Simulation summary

We ran r2SCAN-D4//ωB97X-D3(BJ) on gaseous CoCp(CO)(py) (name: carbonyl(cyclopentadienyl)(pyridine)cobalt) (remark: not checked against measurements) and found that its anion vertical detachment energy is 1.11 eV.